bare amorphous Al2O3, surface Al atom (bonded to 5 O; 2.4 Å below the adsorbate-free surface's top heavy atom) beside intact adsorbed HfCl4, coverage 0.90 per nm²
functional: HSE06 ΔSCF on r2SCAN+rVV10 geometries
remark: its lab check passed, but had no case like this; one small patch, and a learned potential made the glass; its calibration, in a metal, may not carry over; at best metastable, as a reacted form is lower
Al 2p3/2 core-electron binding energy (CEBE) from the adsorbate-free substrate's vacuum level on a scale anchored to one measured line: 80.28 eV